DFT results

When the reaction Hf(NMe2)4 → C8H23HfN4* + H* (by C-H scission; Hf(NMe2)4 = tetrakis(dimethylamido)hafnium) at a full inhibitor layer of butanethiol (bound by BuSH → C4H9S* + ½ H2; 6.1 per nm²), less one molecule per cell, on bare W(110) (1.48 nm² cell, gas at 10 Pa) is calculated with transition-state theory on rev-vdW-DF2//r²SCAN+rVV10 (remark: not checked against measurements; a higher saddle may lie on the way; a product has no bond to the surface, and might desorb; an unconfirmed saddle; the reference layer relaxed to a lower form; with estimated vibrations), the log10 k_r (reverse reaction, k_r in s⁻¹) at 250 °C is -6.6.

We ran transition-state theory on optB88-vdW//r²SCAN+rVV10 on the reaction Ru(EtCp)2 → C14H17Ru* + H* (by C-H scission; Ru(EtCp)2 = bis(ethylcyclopentadienyl)ruthenium) at a full inhibitor layer of benzoic acid (bound by PhCOOH → C7H5O2* + ½ H2; 1.9 per nm²), less one molecule per cell, on clean Ru(0001) surface (10 Pa gas pressure, 1.57 nm² cell) (remark: not checked against measurements; an unconfirmed saddle; no path to this product was searched; the inhibitors move aside, over an unknown barrier; with estimated vibrations) and found that its log10 k_r (reverse reaction, k_r in s⁻¹) at 250 °C is -5.2.

We ran transition-state theory on rev-vdW-DF2//r²SCAN+rVV10 on the reaction MoCl5 → MoCl4* + Cl* at a full inhibitor layer of acetylacetone (enol) (bound by Hacac + OH* → C5H7O2* + H2O; 3.3 per nm²), less one molecule per cell, on amorphous HfO₂ surface bearing 6.7 OH groups per nm² (10 Pa gas pressure, 1.19 nm² cell) (remark: not checked against measurements; from a constrained structure, not a true saddle; one patch of a glass that a learned potential made; other bonds change too; the inhibitors move aside, over an unknown barrier; the top may be a constrained point on the way into the layer; with estimated vibrations) and found that its log10 k_r (reverse reaction, k_r in s⁻¹) at 400 °C is 5.2.

We ran transition-state theory on optB88-vdW//r²SCAN+rVV10 on the reaction [CH2O3S]H* + RuO4 → [CH2O3S]ORuO2(OH)* at a full inhibitor layer of methanesulfonic acid (bound by MeSO3H → CH3SO3* + ½ H2; 5.6 per nm²) on bare TiN(100) (1.78 nm² cell, gas at 10 Pa) (remark: not checked against measurements; an unconfirmed saddle; its electronic state is in doubt; with estimated vibrations) and found that its log10 k_r (reverse reaction, k_r in s⁻¹) at 250 °C is -3.3 and its base-10 logarithm of the reactive sticking coefficient, 250 °C is -13.9.

We ran transition-state theory on rev-vdW-DF2//r²SCAN+rVV10 on the reaction [C4H9S]* + MoCl5 → Cl* + [C4H9S]MoCl4 at a full inhibitor layer of butanethiol (bound by BuSH → C4H9S* + ½ H2; 5.9 per nm²) on clean Cu(100) surface (10 Pa gas pressure, 1.01 nm² cell) (remark: not checked against measurements; a lower path may exist; an inhibitor lifts off the surface, over an unknown barrier; each molecule is taken to wait as the bound ion; from a constrained structure, not a true saddle; includes a rearrangement of the surface; other bonds change too; the top may be a constrained point on the way into the layer; with estimated vibrations) and found that its log10 k_r (reverse reaction, k_r in s⁻¹) at 400 °C is 3.9 and its base-10 logarithm of the reactive sticking coefficient, 400 °C is -12.5.

When the reaction Hf(NO3)4 → Hf(NO3)3* + NO3* on wurtzite CoO(0001) with 5.7 bridging OH per nm² (a model of cobalt's native oxide) (1.40 nm² cell, gas at 10 Pa) is calculated with transition-state theory on optB88-vdW//r²SCAN+rVV10 (remark: r2SCAN+rVV10 missed its lab check on sticking probabilities; a lower path may exist; this method nearly closes the oxide's gap), the log10 k_r (reverse reaction, k_r in s⁻¹) at 250 °C is 0.7.